Relaxed structures from a DFT study of a free-standing (101) film of 5 cation layers cut from tetragonal (P42/nmc) ZrO2; indexed on a 3.6 × 3.6 × 5.2 Å cell, with 1 × (3 O replaced by 2 N) on each face per 45 Å² cell

They can include metastable forms, forms that only their symmetry keeps from distorting, and reference structures, such as a clean host or a free molecule. Many lattices were held, and may come from another functional. Learned potentials proposed many of the starting structures, and made any amorphous part.

A film (4 N, 34 O and 20 Zr atoms), relaxed in r2SCAN+rVV10:
58
Lattice="7.1895 0 0 3.5947 6.3247 0 0 0 27.7" pbc="T T F"
N 3.603 0.356 6.979
O 7.157 1.156 7.167
O 5.438 3.512 7.253
O 8.867 3.589 7.339
Zr 1.893 1.346 7.814
Zr 5.259 1.376 7.799
Zr 7.1 4.748 7.777
Zr 3.588 4.387 8.076
O 3.582 2.408 8.625
N 5.213 5.745 8.641
O 9.128 5.793 8.723
O 7.181 4.256 9.815
O 1.675 1.7 10.09
O 5.49 1.703 10.088
O 3.545 4.379 10.116
Zr 5.344 5.664 10.654
Zr 3.589 2.416 10.835
Zr 9.014 5.675 10.784
Zr 7.179 2.532 10.99
O 3.58 0.229 11.198
O 7.184 0.242 11.473
O 8.89 3.801 11.738
O 5.427 3.78 11.764
O 3.489 2.282 12.88
O 7.224 2.346 13.025
O 8.934 5.964 13.185
O 5.402 5.961 13.328
Zr 7.149 0.418 13.841
Zr 8.973 3.643 13.78
Zr 5.411 3.729 13.83
Zr 3.58 0.478 13.927
O 3.557 4.496 14.373
O 7.218 4.511 14.47
O 5.334 1.791 14.641
O 1.849 1.839 14.826
O 7.096 0.346 15.912
O 3.663 0.354 15.979
O 5.374 3.865 16.241
O 8.989 3.892 16.505
Zr 5.397 1.611 16.664
Zr 1.82 1.72 16.866
Zr 3.618 4.805 17.022
Zr 7.139 4.774 17.001
O 7.081 2.406 17.626
O 5.372 6.082 17.564
O 3.716 2.403 17.652
O 9.012 6.23 17.876
N 7.061 4.697 19.041
O 1.799 1.718 19.108
N 3.724 4.693 19.057
Zr 5.39 6.015 19.591
Zr 3.521 2.753 19.843
Zr 7.266 2.757 19.832
Zr 8.989 5.722 19.856
O 3.749 0.62 20.398
O 7.038 0.625 20.395
O 5.396 2.95 20.535
O 8.983 3.736 20.721

A film (4 N, 34 O and 20 Zr atoms), relaxed in r2SCAN+rVV10:
58
Lattice="7.1895 0 0 3.5947 6.3247 0 0 0 27.7" pbc="T T F"
N 3.623 0.374 6.996
O 7.178 1.166 7.183
O 5.463 3.529 7.274
O 8.887 3.606 7.353
Zr 1.913 1.362 7.831
Zr 5.28 1.393 7.815
Zr 7.125 4.768 7.797
Zr 3.609 4.409 8.089
O 3.602 2.428 8.639
N 5.236 5.76 8.663
O 9.146 5.81 8.739
O 7.216 4.283 9.839
O 1.698 1.717 10.105
O 5.505 1.716 10.097
O 3.556 4.397 10.129
Zr 5.358 5.68 10.678
Zr 3.611 2.439 10.844
Zr 9.026 5.679 10.804
Zr 7.194 2.545 11.003
O 3.595 0.25 11.244
O 7.198 0.257 11.484
O 5.442 3.794 11.762
O 8.912 3.802 11.761
O 3.548 2.318 12.902
O 7.217 2.358 13.03
O 8.951 5.969 13.197
O 5.419 5.954 13.326
Zr 5.404 3.713 13.837
Zr 8.983 3.65 13.807
Zr 7.174 0.43 13.864
Zr 3.596 0.493 13.894
O 3.565 4.513 14.375
O 7.223 4.498 14.503
O 5.363 1.784 14.671
O 1.844 1.825 14.798
O 3.668 0.339 15.939
O 7.139 0.35 15.939
O 5.38 3.886 16.217
O 8.984 3.893 16.456
Zr 5.384 1.598 16.698
Zr 1.777 1.703 16.856
Zr 7.147 4.788 16.896
Zr 3.625 4.787 17.022
O 3.691 2.426 17.595
O 7.074 2.427 17.603
O 5.43 6.07 17.571
O 8.96 6.185 17.861
N 3.749 4.707 19.038
O 7.03 4.657 18.961
O 1.787 1.714 19.061
Zr 5.376 6.059 19.611
Zr 3.477 2.78 19.869
Zr 7.3 2.75 19.885
Zr 9.051 5.7 19.903
O 3.693 0.538 20.347
O 7.117 0.613 20.428
O 5.402 2.977 20.517
N 8.958 3.769 20.704

A film (4 N, 34 O and 20 Zr atoms), relaxed in r2SCAN+rVV10:
58
Lattice="7.1895 0 0 3.5947 6.3247 0 0 0 27.6" pbc="T T F"
O 3.649 0.347 7.017
O 7.279 1.17 7.134
O 5.629 3.538 7.236
O 8.954 3.485 7.182
Zr 7.345 4.669 7.749
Zr 5.405 1.366 7.846
Zr 1.931 1.388 7.878
Zr 3.678 4.408 8.026
O 3.67 2.43 8.494
O 5.334 5.708 8.596
N 9.242 5.727 8.551
O 7.351 4.178 9.686
N 1.712 1.625 10.001
O 5.562 1.73 9.956
O 3.716 4.371 10.058
Zr 9.048 5.594 10.591
Zr 3.54 2.364 10.739
Zr 5.332 5.767 10.736
Zr 7.238 2.499 10.954
O 3.671 0.17 11.082
O 7.121 0.234 11.453
O 9.03 3.754 11.722
O 5.667 3.896 11.689
O 3.901 2.216 12.747
O 7.247 2.362 13.022
O 5.443 6.081 13.085
O 8.972 5.943 13.327
Zr 5.408 3.628 13.679
Zr 7.207 0.425 13.811
Zr 8.902 3.781 13.813
Zr 3.604 0.511 13.901
O 3.649 4.451 14.313
O 7.103 4.585 14.425
O 2.013 1.883 14.625
O 5.43 1.845 14.808
O 0.276 0.263 15.815
O 3.59 0.404 15.989
O 8.958 3.986 16.138
O 5.42 3.96 16.494
Zr 1.814 1.668 16.647
Zr 5.249 1.804 16.86
Zr 3.558 4.786 16.923
Zr 7.237 4.848 16.96
O 9.124 6.143 17.548
O 7.312 2.459 17.599
N 3.449 2.554 17.637
O 5.388 6.261 17.887
O 3.482 4.78 19.04
N 7.395 4.78 19.015
O 5.423 1.753 19.11
Zr 9.018 6.097 19.57
Zr 3.676 2.775 19.743
Zr 7.157 2.822 19.736
Zr 5.483 5.82 19.838
O 7.381 0.644 20.354
O 3.503 0.684 20.402
O 1.827 3.01 20.477
O 5.41 3.832 20.583
